First-principles data

Q: What does HSE06@PBE give for Al1 Ga1 O3 (0001) in R3̄ (17.7 Å thick film)?
A: The ionization potential is 7.94 eV.